We ran r2SCAN+rVV10 on Rb₅CsH₆ (space group C2/m) and found that its principal EFG component Vzz at the Cs site is 0.54 ×10²¹ V/m², its Cs quadrupolar asymmetry parameter ηQ is 0.65, its magnitude of the Cs quadrupole coupling constant is 0.045 MHz and its highest zero-field quadrupole resonance frequency of the Cs nuclei is 0.009 MHz.